DFT results

We ran HSE on the (10-10) surface of Rb2LiCrI6 [P-3m1] (13.6 Å film) and found that its mean NN distance is 2.961 Å, its separation of the film's two opposite outermost atomic planes is 11.48 Å and its separation of the closest pair of atoms is 2.748 Å.
When the (001) face of tetragonal Zr₂NbCN₂ [I4/mmm] (slab thickness = 13.7 Å) is calculated with r²SCAN, the mean NN distance is 2.228 Å, the separation of the film's two opposite outermost atomic planes is 11.55 Å and the separation of the closest pair of atoms is 2.143 Å.
When a slab model of the (010) surface of Sr₃Al₂Ge₂ (about 7 Å thick, with tin in place of the outermost aluminum) is calculated with GGA-PBEsol, the mean NN distance is 2.874 Å, the separation of the outermost nuclei along the surface normal is 6.232 Å and the first-neighbor distance from a substitutional site to the film's host atoms is 2.651 Å.
When the (100) face of tetragonal TiV₃ [P4/nmm] (slab thickness = 8.9 Å) is calculated with r²SCAN, the mean NN distance is 2.526 Å, the separation of the film's two opposite outermost atomic planes is 7.483 Å and the separation of the closest pair of atoms is 2.394 Å.
We ran r²SCAN on the (110) face of L21 YAg₂In (slab thickness = 7.3 Å) and found that its mean NN distance is 2.964 Å, its separation of the film's two opposite outermost atomic planes is 5.019 Å and its separation of the closest pair of atoms is 2.946 Å.
When the (100) surface of Pt2GeSn [Pmmn] (11.9 Å film) is calculated with r²SCAN, the mean NN distance is 2.564 Å, the separation of the film's two opposite outermost atomic planes is 10.15 Å and the separation of the closest pair of atoms is 2.457 Å.
When the (100) surface of HfPd4In3 [I4/mmm] (9.3 Å film) is calculated with r²SCAN, the mean NN distance is 2.757 Å, the separation of the film's two opposite outermost atomic planes is 7.410 Å and the separation of the closest pair of atoms is 2.652 Å.
When a slab model of the (110) surface of RbScO₂ (≈10-Å-thick layer with the outermost Rb substituted by Na, indices in the ordered crystal's lattice basis) is calculated with GGA-PBEsol, the mean NN distance is 2.079 Å, the separation of the outermost nuclei along the surface normal is 8.768 Å and the first-neighbor distance from a substitutional site to the film's host atoms is 2.202 Å.